Mo(CO)6 on defective single-layer MoS2 (unsupported), with 1 in 16 S sites of the top S layer vacant, coverage 0.72 × 10¹⁴ cm⁻², molecular state | r²SCAN+rVV10 (remark: at best metastable, as a reacted form is lower in r2SCAN+rVV10) | smallest interatomic distance between non-bonded adsorbate C and surface S atoms 3.52 Å